Calculated properties

r2SCAN gives an O atom (bonded to 1 In and 2 Zn; 3.23 Å from the defect) at an O vacancy (charge 0; the missing O was bonded to 2 Ga and 1 Zn; nearest metals Ga at 1.3 Å, Ga at 1.3 Å, Zn at 3.0 Å, Zn at 3.0 Å and Zn at 3.5 Å) in a-InGaZnO (In:Ga:Zn = 1:3:6) (remark: such values missed their lab check; a learned potential made the glass; includes a lasting rearrangement of the glass) a C_Q(¹⁷O) of 4.86 MHz and a quadrupolar asymmetry of 0.63.